Computed values

Calculations on the initial uptake of RuO4 with no inhibitor on bare TiN(100) substrate compared with an amorphous Si3N4 substrate exposing 4.3 NH2 and 4.3 NH sites per nm² (at 10 Pa precursor) with transition-state theory on optB88-vdW//r2SCAN+rVV10 (no better than guessing on published processes) (remark: r2SCAN+rVV10 missed its lab check on sticking probabilities; first steps on ideal surfaces, not a film's selectivity; one patch of a glass that a learned potential made; the slab has a lower form; this approach missed its lab check on selectivity; uptake on TiN(100) may be too high) yield an orders of magnitude in uptake-rate ratio, TiN(100) over Si3N4, at 150 °C of 7.9 and an orders of magnitude in uptake-rate ratio, TiN(100) over Si3N4, at 250 °C of 7.3.